Calculated properties

| compound | space group | system | method | V/N [Å^3/atom] |
|---|---|---|---|---|
| Cd3HgTe4 | R3m | - | MACE-MPA-0 (machine-learned potential) | 37 |
| TaMo2Si2C5 | P3m1, trigonal | - | LDA | 12 |
| SiGe | P6_3mc, hexagonal | - | PBEsol | 21 |
| Ba2ZnSeO6 | Fm-3m | +2.4% biaxial strain in the (001) plane | LDA | 12 |
| Ga4AlSb5 | R3m | - | r²SCAN | 29 |
| manganese platinum oxide (MnPtO3) | R-3, rhombohedral | - | r²SCAN | 11 |
| Ti-Nb-Pd compound Ti3NbPd2 | P4/mmm, tetragonal | - | r²SCAN | 16 |
| InClBr2 | P1, triclinic | - | r2SCAN+D3(BJ) | 30 |
| V-Al compound V5Al | Cmmm, orthorhombic | at 20 GPa | PET-OMat-S (machine-learned potential) | 12 |
| aluminum molybdenum vanadium nitride (Al2MoVN4) | P3m1, trigonal | - | r²SCAN | 9 |
| ZnGa2Se2S2 | C2, monoclinic | - | PET-OMat-S+D3(BJ) (machine-learned potential) | 22 |
| Ir-Pd-Au-Zn compound Ir4PdAuZn6 | I4/mmm, tetragonal | - | vdW-DF3-opt2 | 14 |
| Mg2Hg2S3Se | R3m, rhombohedral | -3% biaxial strain in the (11-20) plane | PBEsol | 24 |
| In2PBi | I-42d, tetragonal | - | PBEsol | 31 |
| Sr-Sc-Zn-Ga compound SrScZn2Ga2 | P-3m1, trigonal | - | HISS | 21 |
| Pd-Zn compound Pd2Zn3 | P-3m1, trigonal | - | HSE06 | 16 |
| W-Ti compound W3Ti | Fm-3m, cubic | - | MACE-MPA-0 (machine-learned potential) | 16 |
| AlIn3N2PAs | P1, triclinic | -2% uniaxial strain along [001] | PET-MAD-S 1.6 (machine-learned potential) | 19 |
| SnSiGe2S4Se4 | C2/m | - | r2SCAN+D3(BJ) | 22 |
| tungsten niobium carbide (W3NbC4) | Amm2, orthorhombic | - | HSE12s+SOC | 10 |
| francium strontium fluoride (FrSrF3) | Pm-3m, cubic | - | r²SCAN | 22 |
| zinc gallium aluminum oxide (Zn2Ga3AlO8) | R-3m, rhombohedral | +3% biaxial strain in the (0001) plane | SevenNet-l3i5 (machine-learned potential) | 11 |
| TaP | I41md | -2.4% uniaxial strain along [001] | HISS+SOC | 15 |
| copper zirconium phosphide (Cu2ZrP2) | P-3m1, trigonal | +3% uniaxial strain along [0001] | HSE06 | 16 |